PBE+D3(BJ) run on Mo3ReS8 (space group Pmm2), uniaxial [001] strain of +1% finished: longest center-to-vertex distance in the Mo coordination polyhedron = 2.448 Å, average transverse strain = -0.168 %